Al5As4Sb (I-4) by r²SCAN -> energy of formation -0.5 eV/atom